DFT results

compound & space group & system & theory & remark & result & experiment \\
\hline
D023 ZrAl3 & I4/mmm & neutral Al vacancy (site 3 of 3), 40-atom cell, Al-rich & r2SCAN+D3(BJ)-ATM & - & formation energy E$_f$ 2.01 eV & - \\
MoN (molybdenum mononitride) & P6$_3$/mmc & V$_{\mathrm{N}}^{0}$, 32-atom host supercell, N-rich regime & LDA & doubtful: it includes the strain energy of another functional's geometry & formation energy E$_f$ 2.29 eV & - \\
SnGe$_3$Se$_2$Te$_2$ & Pm & - & GLLB-SC & - & computed energy gap 0.62 eV & - \\
Sn5SiGe6 & P3m1 & neutral Ge vacancy (site 4 of 6), 36-atom cell & RPBE & - & total magnetization of the cell 0.005 μB; maximum local spin moment 0.000 μB & - \\
Fe2N & Pbcn & (001) surface, 9.5 Å film & PBEsol & doubtful: it includes the strain energy of another functional's geometry & surface energy γ 2.17 J/m^2 & - \\
AuI (gold monoiodide) & P4$_2$/ncm & sheet, 1L nanosheet & rVV10 & - & effective mass of electrons 1.39 m0 & - \\
ε-Cu$_3$Sn (100) & Pmmn & 6.3-Å-thick slab & LDA & - & N(E) within ~0.2 eV of E$_F$ 0.362 states/eV per atom & - \\
CoNiGe$_4$ & R-3m & - & optB88-vdW & - & N(E) within ~0.4 eV of E$_F$ 0.374 states/eV per atom & - \\
MgFeO2 & R-3m & (11-20) surface, 7.4 Å film & MACE-MPA-0 (machine-learned potential) & - & surface energy γ 1.58 J/m^2 & - \\
Sc$_4$AlInN$_6$ & Cmmm & - & PBE & - & computed largest energy gap near the Fermi level 0.482 eV; computed electronic gap between occupied and empty levels 0.482 eV & - \\
BaSr$_2$Pt$_3$Sb$_3$ & R32 & - & PBEsol & - & polycrystalline longitudinal sound velocity 3.451 km/s; polycrystalline shear wave velocity 1.754 km/s; elastic-constant Debye temperature T$_D$ 194.8 K & - \\
ZnSiO3 & C2/m & (001) surface, 16.6 Å film & WC & - & EA 4.83 eV & - \\
Ge$_3$Si$_5$ & Pm & As$_{\mathrm{Ge}}$ (site 3 of 3), 16.7% As doping & r²SCAN & - & computed electronic gap between occupied and empty levels 0.000 eV & - \\
Si$_7$Ge & P-43m & - & GFN1-xTB (tight binding) & - & polycrystalline shear wave velocity 4.223 km/s; elastic-constant Debye temperature T$_D$ 497.2 K & - \\
Heusler MnRh$_2$Sn (110) & Fm-3m & 4.4-Å-thick slab & r²SCAN & - & electron work function 4.56 eV & - \\
YAlO$_3$ (yttrium orthoaluminate) & R32 & V$_{\mathrm{Y}}^{0}$, 40-atom supercell, referenced to the pure elements & PBE & - & formation energy E$_f$ 10.48 eV & - \\
NaTiNBr & R3m & S substituting for Br, 14.3% S & PBE & - & N(E) within ~0.4 eV of E$_F$ 0.397 states/eV per atom; DOS spin polarization near E$_F$ 17.11 %; total magnetization of the cell 2.236 μB; maximum local spin moment 0.379 μB & - \\
ZrTiO$_4$ (zirconium titanate) & P2$_1$ & (001) face, 15.2-Å-thick slab & MACE-MPA-0 (machine-learned potential) & - & surface energy γ 2.08 J/m^2 & - \\
SnGeSi$_{10}$ & Cm & - & PET-OMAD-S (machine-learned potential) & - & volume per atom 21.2 Å^3/atom & - \\
K$_4$SeS & P4/mmm & - & PET-OMat-S+D3(BJ) (machine-learned potential) & - & modulus of rigidity (Hill average) 8.27 GPa; E$_{VRH}$ 21.84 GPa; E$_{mix}$ (ref. K$_2$Se and K$_2$S, both Fm-3m) 2.735 meV per atom; Hill-averaged Poisson ratio 0.321; polycrystalline longitudinal sound velocity 3.844 km/s; polycrystalline shear wave velocity 1.972 km/s & - \\
AuCu$_3$Sn$_4$ (010) & C2/m & 6.4-Å-thick slab & PBE & - & surface energy γ 0.76 J/m^2 & - \\
4H-zinc(II) sulfide (11-20) & P6$_3$mc & 9.5-Å-thick slab & PBEsol & - & surface energy γ 0.51 J/m^2 & - \\
SiO$_2$ (silicon dioxide) & I4$_1$/amd & (100) face, 7.0-Å-thick slab & PBEsol & - & EA 2.82 eV & SiO2 (amorphous): electron affinity = 0.9 eV (298 K) \\
GeSi$_3$ (100) & Pmn2$_1$ & 11.6 Å film with H-terminated surfaces & r²SCAN & - & computed minimum direct band gap 1.174 eV & - \\